Simulation summary

Fe4HfSi3 (space group P4/mmm), -2% biaxial strain in the (001) plane | GGA-PBEsol | energy relative to the unstrained cell 12.69 meV/atom | mean in-plane stress, positive in tension -8.811 GPa
ordered InP₀.₅As₀.₂₅Sb₀.₂₅ (space group P3m1, #156), ε_biax = -1% in the (0001) plane | GGA-PBEsol | energy relative to the unstrained cell 2.071 meV/atom | mean in-plane stress, positive in tension -1.193 GPa
wurtzite CdS (space group P6₃mc, #186), -2.25% uniaxial deformation along [1-100] | GGA-PBEsol | energy relative to the unstrained cell 2.030 meV/atom | uniaxial stress, positive in tension -1.091 GPa
Ga3Al2AsSb4 (space group Imm2), +0.75% uniaxial strain along [010] | GGA-PBEsol | energy relative to the unstrained cell 0.397 meV/atom | uniaxial stress, positive in tension 0.615 GPa
Cs₅H₃F₂ (space group C2/m, #12), ε_biax = +1.2% in the (001) plane | PET-MAD-S 1.6 (machine-learned potential) | energy relative to the unstrained cell 0.755 meV/atom | mean in-plane stress, positive in tension 0.328 GPa
TiP₂O₆F₂ (space group P-3m1, #164), ε_biax = -0.75% in the (0001) plane | rVV10 | energy relative to the unstrained cell 1.092 meV/atom | mean in-plane stress, positive in tension -1.802 GPa
Ta₃Sn (space group Pm-3n, #223), -0.5% uniaxial deformation along [111] | r²SCAN (remark: doubtful: the k-mesh, or the interpolation on it, may be too coarse) | energy relative to the unstrained cell 0.011 meV/atom | uniaxial stress, positive in tension 0.102 GPa
Sn3GeS2Se6 (space group P3m1), +2.4% uniaxial strain along [1-100] | SevenNet-0+D3(BJ) (machine-learned potential) | energy relative to the unstrained cell 2.877 meV/atom | uniaxial stress, positive in tension 1.589 GPa
MnPtCu₂ (space group I4/mmm, #139), +3% uniaxial deformation along [110] | PET-OMat-S (machine-learned potential) | energy relative to the unstrained cell 5.555 meV/atom | uniaxial stress, positive in tension 4.240 GPa
In3GaP2Sb2 (space group R3m), +1.2% biaxial strain in the (0001) plane | HSE | energy relative to the unstrained cell 3.070 meV/atom | mean in-plane stress, positive in tension 1.404 GPa
tetragonal AgInSe₂, +1.5% (110) biaxial strain, out-of-plane dimension fixed | r²SCAN | energy relative to the unstrained cell 4.310 meV/atom | mean in-plane stress, positive in tension 1.588 GPa
Ba₂Cu₂Cd₂S₅ (space group C2/m, #12), +2% uniaxial deformation along [001] | r²SCAN+rVV10 | energy relative to the unstrained cell 1.762 meV/atom | uniaxial stress, positive in tension 1.187 GPa
ordered Mg₀.₄Cd₀.₄Hg₀.₂Te (space group Imm2, #44), ε_biax = +0.8% in the (100) plane | GGA-PBEsol | energy relative to the unstrained cell 0.828 meV/atom | mean in-plane stress, positive in tension 0.490 GPa
Ir₂PdGa₃ (space group P4/mmm, #123), under +3% shear between [100] and [001] | MACE-MPA-0 (machine-learned potential) | energy relative to the unstrained cell 1.913 meV/atom | shear stress 1.419 GPa
PtIn2 (space group Fm-3m), +2.4% biaxial strain in the (111) plane | BLYP (remark: doubtful) | energy relative to the unstrained cell 6.983 meV/atom
HfS₃ (space group P2₁/m, #11), under +1.8% shear between [100] and [010] | r²SCAN+rVV10 | energy relative to the unstrained cell 0.785 meV/atom | shear stress 0.686 GPa